DFT results

At the r2SCAN ΔSCF level, the vacancy-Hf pair (VGa–HfIn) in IGZO (P2/m) (Ga and Zn ordered in rows, charge -2, on the In site with 6 O at 2.15 to 2.21 Å, atom: O with 1 Hf at 1.97 Å and 2 In at 2.12 to 2.15 Å, 2.0 Å from the defect) (remark: such values missed their lab check) shows a core-level O 1s binding-energy shift (relative to the same site in the perfect crystal) of -1.25 eV, a core-level O 1s binding-energy shift (relative to the mean over O's sites in the perfect crystal) of -1.36 eV, an initial-state part of the O 1s shift (relative to the same site in the perfect crystal) of -1.38 eV and a final-state (screening) part of the O 1s shift (relative to the same site in the perfect crystal) of 0.13 eV.